PBEsol on HSE06 geometries run on monoclinic HfO2 (P2_1/c, #14), defect pair of a copper interstitial defect and scandium substituting for hafnium, charge +1, spin 1/2, about C1 symmetry, nucleus: Sc with 7 O at 2.05 to 2.33 Å and 1 Cu at 2.51 Å, part of the defect, 2.51 Å from the atom with the most spin finished: net spin on the atom (in its Voronoi cell) = -0.005 electrons
HSE06 ΔSCF on r2SCAN+rVV10 geometries run on bare a-Al2O3 surface, Al atom (bonded to 3 C, and to O of the surface) of intact adsorbed AlMe3, coverage 0.90 per nm² (remark: its lab check passed, but had no case like this; one small patch, and a learned potential made the glass; its calibration, in a metal, may not carry over; at best metastable, as a reacted form is lower) finished: core-level Al 2p3/2 binding energy (from the vacuum level of the adsorbate-free surface, calibrated to one measured line) = 78.98 eV
optB88-vdW//rev-vdW-DF2 run on adlayer of atomic N on Al/Cu-terminated θ-CuAl2(101), 1.41 nm² cell (remark: not checked against measurements; the surface itself rearranges; lies above a mixture of thinner and denser layers in rev-vdW-DF2) finished: mean formation energy per adsorbate (8.5 per nm², against N2(g)) = -1.16 eV
r2SCAN+rVV10 run on free-standing (111) slab of polar orthorhombic (Pca21) Hf0.5Zr0.5O2 with 6 cation layers, polar axis c, Hf and Zr in alternate planes, 1×2 cell, with 2 × (OH⁻ added on the positive face and H⁺ added on the negative face), doped with 2 La for Hf and 1 O vacancy per 91 Å² cell, dopants in the outermost cation layer at the polarization's positive face (remark: not checked against measurements; includes a lasting rearrangement of the host) finished: mean effective coordination number of La = 6.1, mean bond length of La = 2.439 Å, mean Bader charge of La = 2.19 e, shortest distance from La to La = 7.25 Å, shortest distance from La to O vacancy = 3.34 Å, mean change in the bond vectors far from the dopants = 0.00 Å
rev-vdW-DF2 run on AlH(CH3) on Al3Sc(111) (Al/Sc termination) precovered by N,N′-dimethylacetamidinate at 2.5 per nm², 2.03 nm² cell, Me-amd: N,N'-dimethylacetamidinate finished: shortest bond from adsorbate Al to surface Al = 2.67 Å, shortest bond from adsorbate Al to surface Sc = 2.70 Å, shortest bond from adsorbate H to surface Sc = 2.04 Å, Al-C bond length within the adsorbate = 1.98 Å, C-H bond length within the adsorbate = 1.10 Å, Al-H bond length within the adsorbate = 1.69 Å
r2SCAN+rVV10 on r2SCAN geometries run on added Ni atom in a-GeS2, Fermi level at mid-gap (remark: not checked against measurements; a learned potential made the glass; the guest binds to a flaw of the glass in some cells) finished: most stable charge state = 0.00 e
DD-PBE0 on HSE06 geometries run on ZnO, defect pair of a zinc-site vacancy and silver substituting for zinc, charge +1, spin 1, about C1 symmetry, nucleus: Zn with 4 O at 1.94 to 2.02 Å, 3.97 Å from the atom with the most spin (remark: the ground state is unsure) finished: quadrupole coupling eQVzz/h of ⁶⁷Zn = 18.4 MHz, net spin on the atom (in its Voronoi cell) = 0.008 electrons
ωB97M-V//r2SCAN+rVV10 run on (10-14) MnCl2 surface, reaction Mn(CH3COO)* + Cl* + CH3COOH(g) → Mn(CH3COO)2* + HCl(g) at a top Mn atom (originally bonded to 5 Cl), 1.58 nm² cell (remark: not checked against measurements) finished: reaction energy of the ligand's uptake = 0.13 eV
DFT-LDA run on bilayer of GaSe-type Ga2SSe (Se-Ga-Ga-S from the bottom) on GaSe in AbbA CbbC stacking, sites lettered from the bottom, anions in capitals, strained to a common lattice (remark: not checked against measurements) finished: energy relative to AbbA BaaB stacking = 3.75 meV per unit cell, interlayer spacing between the facing atomic planes = 3.108 Å, electrostatic potential step (vacuum above minus below) = -222.2 mV, interlayer shear mode of rigid layers = 14.1 cm-1, interlayer breathing mode of rigid layers = 24.3 cm-1
LAK on r2SCAN geometries run on amorphous oxide with a metal composition of In:Ga:Zn = 3:1:1, O atom (bonded to 3 In and 1 Ga; 2.81 Å from the defect) at an O vacancy holding one H (charge +1; as H on metal; the missing O was bonded to 4 In; nearest metals In at 2.1 Å, In at 2.2 Å, In at 2.6 Å, In at 2.6 Å and In at 3.7 Å) (remark: such values missed their lab check; a learned potential made the glass) finished: quadrupole coupling C_Q of ¹⁷O = -2.76 MHz
rev-vdW-DF2//r2SCAN+rVV10 run on β-Si3N4(0001) slab with 6.0 NH2 and 6.0 NH surface sites per nm², reaction N-H* + Ti(C5Me5)(OMe)3 → N-Ti(C5Me5)(OMe)2* + MeOH (first ligand exchange), 1.50 nm² cell (remark: not checked against measurements) finished: adsorption energy before reaction (negative if bound) = -0.81 eV, reaction energy (from the separated reactants to the separated products) = 0.24 eV, reaction energy (from the separated reactants to the adsorbed products, before desorption) = -0.22 eV, desorption energy of the gaseous product = 0.46 eV
r2SCAN+rVV10 run on SiO2(101) (α-cristobalite, 4.9 single silanols/nm²), band of the rock of CH3 bonded to N (mixed with the antisymmetric deformation of CH3 bonded to N; the 2nd highest in wavenumber of 4 such; one mode per cell) at the reacting site after the step O-SiMe3* + SiH(NMe2)3 → O-SiH(NMe2)2* + SiMe3(NMe2) (earlier: SiMe3(NMe2) binds at O-H and loses NMe2 as HNMe2), 1.6 nm² cell (remark: the product may have lower forms) finished: share of the named motion in the band = 62 %